amorphous In-Ga-Zn oxide (In:Ga:Zn = 1:2:1), In atom (bonded to 6 O; to 7 O without the defect; 3.67 Å from the defect) at interstitial H (charge -1; as H on metal; nearest metals Ga at 1.6 Å, Zn at 2.6 Å, Ga at 2.8 Å, Zn at 2.9 Å and In at 3.0 Å) by HSE06 on r²SCAN geometries (remark: such values missed their lab check, which had only other elements; a learned potential made the glass; usually not the lowest form at this charge; includes a lasting rearrangement of the glass; the sign means little, as η is near 1) -> C_Q(¹¹⁵In) 221 MHz
amorphous In-Ga-Zn oxide (In:Ga:Zn = 2:3:1), In atom (bonded to 6 O at 2.06 to 2.39 Å), defect-free, quenched sample 5 by r2SCAN (remark: such values missed their lab check, which had only other elements; a learned potential made the glass) -> C_Q(¹¹⁵In) 147 MHz, EFG asymmetry parameter η 0.41
amorphous In₂O₃, In atom (with a share of the trapped electrons; neighbours O at 2.07, 2.15 and 2.27 Å; nearest metal In at 2.75 Å; 3.99 Å from the defect) at interstitial H (charge -1; as a hydroxyl; nearest metals In at 2.6 Å, In at 2.7 Å, In at 2.7 Å, In at 2.9 Å and In at 2.9 Å) by LAK on r²SCAN geometries (remark: such values missed their lab check, which had only other elements; a learned potential made the glass; metals trap two of the electrons, and in HSE06 such forms are almost never as stable as charge +1; includes a lasting rearrangement of the glass) -> C_Q(¹¹⁵In) 335 MHz, EFG asymmetry parameter η 0.49
amorphous mixed oxide of indium, gallium and zinc in the atomic proportions 3:2:1, In atom (bonded to 5 O and 1 H; to 6 O without the defect; 1.95 Å from the defect) at an O vacancy holding one H (charge -1; as H on metal; the missing O was bonded to 2 In and 1 Ga; nearest metals In at 1.9 Å, In at 2.1 Å, Ga at 2.4 Å, Ga at 3.3 Å and Ga at 3.4 Å) by LAK on r²SCAN geometries (remark: such values missed their lab check, which had only other elements; a learned potential made the glass; it may ionize in a larger cell; metals trap two of the electrons, and in HSE06 such forms are almost never as stable as charge +1) -> C_Q(¹¹⁵In) 88 MHz
a-In-Ga-O (cation ratio In:Ga = 1:1), In atom (bonded to 4 O; 3.26 Å from the defect) at an O vacancy with one H 2.6 Å away (charge -1; as H on metal; the missing O was bonded to 2 In and 1 Ga; the metals nearest to the vacant site are Ga at 1.6 Å, In at 1.9 Å, In at 2.0 Å, Ga at 3.6 Å and In at 3.7 Å) by r2SCAN (remark: such values missed their lab check, which had only other elements; a learned potential made the glass; metals trap two of the electrons, and in HSE06 such forms are almost never as stable as charge +1) -> C_Q(¹¹⁵In) -340 MHz, EFG asymmetry parameter η 0.70
a-In-Zn-O (cation ratio In:Zn = 1:2), In atom (bonded to 5 O; 2.32 Å from the defect) at an O vacancy (charge +2; the missing O was bonded to 2 In and 1 Zn; nearest metals In at 2.1 Å, Zn at 2.2 Å, In at 2.3 Å, Zn at 2.6 Å and Zn at 3.2 Å) by LAK on r²SCAN geometries (remark: such values missed their lab check, which had only other elements; a learned potential made the glass) -> C_Q(¹¹⁵In) -304 MHz
amorphous In-Ga-Zn oxide (In:Ga:Zn = 1:1:2), In atom (bonded to 5 O; to 6 O without the defect; 2.95 Å from the defect) at interstitial H (charge -1; as a hydroxyl; nearest metals Zn at 2.5 Å, Zn at 2.6 Å, Ga at 2.7 Å, In at 2.9 Å and Zn at 3.0 Å) by r2SCAN (remark: such values missed their lab check, which had only other elements; a learned potential made the glass; metals trap two of the electrons, and in HSE06 such forms are almost never as stable as charge +1; includes a lasting rearrangement of the glass) -> C_Q(¹¹⁵In) -239 MHz, EFG asymmetry parameter η 0.71
a-In-Ga-O (cation ratio In:Ga = 1:2), In atom (with a share of the trapped electrons; neighbours O at 2.13, 2.18, 2.23, 2.25 and 2.55 Å; nearest metal In at 2.86 Å; 4.11 Å from the defect) at an O vacancy holding one H (charge -1; as H on metal; the missing O was bonded to 3 Ga; nearest metals Ga at 1.9 Å, Ga at 2.1 Å, Ga at 2.4 Å, Ga at 2.7 Å and Ga at 3.4 Å) by HSE06 on r²SCAN geometries (remark: such values missed their lab check, which had only other elements; a learned potential made the glass; it may ionize in a larger cell; metals trap two of the electrons, and in HSE06 such forms are almost never as stable as charge +1) -> C_Q(¹¹⁵In) 335 MHz, EFG asymmetry parameter η 0.16